Calculated properties

Compound & Symmetry & System & Functional & Remark & Result \\
\hline
GaAl$_{5}$P$_{6}$ & No. 115 & - & M08-SO & - & calculated smallest direct gap 4.132 eV \\
Ta$_{4}$GeSn$_{3}$ & No. 215 & - & AM05 & doubtful & DOS near E$_{F}$ (about ±0.2 eV) 1.047 states/eV per atom \\
ZnHg$_{2}$Te$_{3}$ & No. 119 & - & PBEsol & - & K$_{0}$ 44 GPa \\
LaTi$_{2}$PdRh & No. 107 & - & MACE-MPA-0 (machine-learned potential) & - & elastic modulus C$_{44}$ 17.88 GPa; Hill-averaged Poisson ratio 0.405; longitudinal wave velocity of the polycrystalline aggregate 4.312 km s⁻¹; polycrystalline shear wave velocity 1.721 km s⁻¹; Debye temperature from elastic wave velocities 211.4 K \\
MoAu$_{3}$ & No. 59 & - & PET-OMat-S (machine-learned potential) & - & formation energy per atom 0.31 eV per atom \\
In$_{2}$Ga$_{2}$PSbAs$_{2}$ & No. 6 & - & PBEsol & - & formation energy per atom -0.18 eV per atom \\
Rb$_{3}$La$_{3}$S$_{3}$Te$_{2}$Se & No. 8 & - & PBEsol & - & polycrystalline shear wave velocity 2.042 km s⁻¹; Debye temperature from elastic wave velocities 210.0 K \\
GeSi$_{4}$C & No. 8 & - & PBEsol & - & lowest zone-center optical phonon frequency (negative if imaginary) 98.83 cm⁻¹ \\
ordered GeS$_{0.5}$Te$_{0.5}$Se & Cm, no. 8 & - & PET-MAD-S 1.6+D3(BJ) (machine-learned potential) & - & formation energy per atom -0.22 eV per atom \\
PdPt$_{5}$ & No. 12 & - & r2SCAN & - & formation energy per atom -0.02 eV per atom \\
KLiZn$_{3}$O$_{4}$ & No. 8 & - & PBEsol & - & lowest zone-center optical phonon frequency (negative if imaginary) 98.37 cm⁻¹; average electronic part of the relative permittivity 4.097; directionally averaged long-wavelength refractive index 2.024 \\
SrHOI & No. 186 & under biaxial strain of -2% in the (0001) plane & PBEsol & without LO-TO splitting & highest-frequency Γ mode without LO–TO splitting 3552 cm⁻¹ \\
BaInGa$_{3}$ & No. 119 & under biaxial strain of +3% in the (001) plane & r2SCAN & - & V/N 25.1 A^3/atom \\
GeSiO$_{4}$ & No. 65 & under biaxial strain of +1% in the (001) plane & GAM & - & calculated energy band gap 2.76 eV \\
HPbSeCl & No. 12 & under biaxial strain of +3% in the (001) plane & LDA & - & V/N 23.1 A^3/atom \\
Ga3BNAs3 & Cm & - & rev-vdW-DF2 & - & DOS near E$_{F}$ (about ±0.2 eV) 0.089 states/eV per atom \\